When the dissociative attachment of a free electron to FeO(OH) (gas phase, products Fe(OH)⁻ and O) is calculated with PBE0-D3(BJ)//ωB97X-D3(BJ) (remark: not checked against measurements; a ground state's spin is unsure), the 0 K thermochemical limit for the reaction is 3.29 eV.
When an ordered monolayer of the alkene C20H40 (Si-H* + R-CH=CH2 → Si-CH2CH2R*, R = octadecyl) on (111)-oriented silicon passivated with one hydrogen atom on each topmost atom is calculated with r²SCAN+rVV10 on rev-vdW-DF2 geometries (remark: this kind of calculation missed its lab check), the grafting density giving the lowest per-molecule energy (of 3.13, 3.91 and 5.21) is 3.91 molecules/nm².
We ran r2SCAN on a free-standing 1.19 nm thick (10-10) film of Os [P6₃/mmc] (10 atomic layers, both faces Os-terminated and cut 0.79 Å above the next layer) (remark: magnetic here, unlike the bulk, perhaps spuriously; functionals differ widely on its moments) and found that its largest atomic moment, m_max is 0.39 Bohr magnetons, its minimum local magnetic moment (negative if antiparallel to the largest) is -0.06 Bohr magnetons and its Σμ_i over all atoms in the 10-atom cell is 0.74 Bohr magnetons.
We ran r²SCAN+rVV10//rev-vdW-DF2 on splitting of RhO(CH₂CHCHCH₂)* into co-products RhO* and CH₂CHCHCH₂* on the (111) face of rhodium (remark: this method puts whole depositions too far uphill; the slab's lower magnetic state isn't used) and found that its reaction energy at infinite separation of the adsorbed species is 0.23 eV.
When the reaction TiF4* + Si* → TiF3* + SiF* on Si-terminated C54-TiSi2(111) is calculated with harmonic transition-state theory on r²SCAN+rVV10//rev-vdW-DF2 (remark: the same calculation in rev-vdW-DF2 missed its lab check on barriers; the saddle is only one stage's, and another may be higher; DFT didn't follow the whole path), the common logarithm of the rate constant of the back reaction in s⁻¹ per site, at 300 °C and unit coverages is 6.2.
We ran rev-vdW-DF2 on the band of the Al-Cl stretch of Cl bonded to Al (one mode per cell) at the reacting site after the step MoOCl4 → MoOCl3* + Cl* on clean Al(111) (1.1 nm² cell) (remark: such values missed their lab check in r2SCAN+rVV10; the product may have lower forms) and found that its wave number (harmonic) is 417 1/cm.
We ran optB88-vdW//rev-vdW-DF2 on the elementary step CH₂NH* + * → CH₂* + NH* on Si-terminated Mo₅Si₃(110) (remark: not checked against measurements) and found that its reaction energy at infinite separation of the adsorbed species is -0.45 eV.
We ran RPBE//PBE0-D3(BJ) on the gas-phase reaction CFCOH → CHF + CO (remark: not checked against measurements) and found that its heat of reaction, ΔH, at 298 K is 53.9 kJ/mol.
We ran r²SCAN+rVV10 on the etch step (*N)3SiF + HF(g) + H2O(g) → (*N)2SiF2 + *NH + H2O(g) (HF breaking the Si-N back bond, with H2O as the proton's relay) on amorphous Si3N4 with 4.3 F and 4.3 NH per nm² (at the Si that starts bonded to F at 1.58, N at 1.73, N at 1.77 and N at 1.80 Å, whose 1.77 Å bond breaks, 1.16 nm² cell) (remark: one patch of a glass that a learned potential made; one site of one small amorphous model; the surface is metastable, as it has a lower form) and found that its Hirshfeld charge on the reacting Si atom at the transition state is 0.52 e, its Hirshfeld charge on the reacting F atom at the transition state is -0.20 e and its Hirshfeld charge on the reacting O atom at the transition state is -0.18 e.
We ran r²SCAN+rVV10 on regular Si-O bond near the a-ZrO₂/a-SiO₂ interface (1.4 Å into the amorphous SiO2 from interface 1, total charge 0, reaction: Si-O + H2 → Si-H + H-O) (remark: one path at one site in one model; not checked against measurements) and found that its EIS − E(site⁰) − E(H₂, gas) is -0.12 eV and its transition-state energy relative to the isolated neutral site and gas-phase H₂ is 3.83 eV.
We ran ωB97M-V//ωB97X-D3(BJ) on the gas-phase dissociation TiCl3(StBu)⁺ → TiCl2(StBu) + Cl⁺ (remark: not checked against measurements; the ion is at best metastable) and found that its 0 K dissociation energy is 7.74 eV.
When the bond scission of adsorbed CH₃CH that gives CH₃* and CH* on Si-terminated MoSi₂(112) with the tetragonal crystal structure is calculated with RPBE//rev-vdW-DF2 (remark: not checked against measurements; the surface itself rearranges), the reaction energy at infinite separation of the adsorbed species is -0.78 eV.
We ran ωB97X-D3(BJ) on gaseous Ag(allyl) (name: (allyl)silver) and found that its Hirshfeld charge q(Ag) is 0.28 e and its allyl ligand charge (Hirshfeld) is -0.28 e.
When dissociative ionization of gas-phase AsHI by electron impact to give AsH⁺ + I + 2e⁻ is calculated with PBE0-D3(BJ)//ωB97X-D3(BJ) (remark: not checked against measurements), the 0 K thermochemical limit for the reaction is 11.79 eV.
When an O atom (bonded to 3 In at 2.08 to 2.26 Å) in amorphous In-Ga oxide (In:Ga = 2:1) (defect-free, quenched sample 2) is calculated with r²SCAN with semicore states (remark: such values missed their lab check; a learned potential made the glass), the ¹⁷O quadrupolar coupling constant C_Q is 5.22 MHz.
We ran RPBE ΔSCF on r²SCAN+rVV10 geometries on an O atom (bonded to S, and to Mo of the surface; one of 2 alike) of intact adsorbed MeSO3H on bare Mo(110) (coverage 0.89 per nm²) (remark: its lab check passed, but had no case like this; at best metastable, as a reacted form is lower) and found that its BE(O 1s) relative to the Fermi edge with single-line experimental calibration is 533.01 eV.